DFT results

Task: estimate the PBEsol ΔSCF on HSE06 geometries result for an O atom (bonded to 2 Si at 1.65 to 1.67 Å with an angle of 143°; 2.4 Å from the defect's centre; 0.4 Å into the Si from the interface) at interstitial H (charge 0; spin moment 1 μB; at the interface) in a stack of Si4O5N2/Si(001) (remark: atoms' shifts narrowly missed their lab check; one small model of the interface; the mean of any spin-split line; atoms move off their sites; includes this model's interface dipole).
Answer: core-level O 1s binding-energy shift (relative to the mean line inside the amorphous Si4O5N2 without the defect) -0.55 eV